DFT results

[MACE-MPA-0+D3(BJ) (machine-learned potential)] ZnWO₄ (P2/c): lowest optical phonon at the zone centre (negative if imaginary) = 99.45 cm⁻¹
[PBEsol] LaNiSi₂ (R3̄m): lowest optical phonon at the zone centre (negative if imaginary) = 143.1 cm⁻¹, resistivity from phonons at 300 K (in the basal plane) = 15.81 μΩ cm, resistivity from phonons at 300 K (along c) = 24.60 μΩ cm, electron-phonon coupling constant λ = 0.277, electrons' mean free path at 300 K = 9.007 nm
[HSEsol] Gd₃AlC (Pm3̄m): lowest optical phonon at the zone centre (negative if imaginary) = 67.09 cm⁻¹
[HSE06] ordered Sn₀.₃₇₅Ge₀.₂₅Si₀.₃₇₅ (P3m1): lowest optical phonon at the zone centre (negative if imaginary) = 37.40 cm⁻¹